Calculations on Y4CTe2 (space group C2/m) with r2SCAN yield a ΔHf of -1.1 eV/atom.